Computed values

When the band of the twist of BH2 bonded to two Ge (one mode per cell) at the reacting site after the step BH3(g) → BH2* + H* (at the two atoms of one dimer (bare Ge and bare Ge)) on bare Si(001)-2×1 (2.4 nm² cell) is calculated with r2SCAN+rVV10 (remark: the product may have lower forms), the harmonic vibrational frequency is 660 1/cm and the harmonic wavenumber after deuteration (H → D) is 483 1/cm.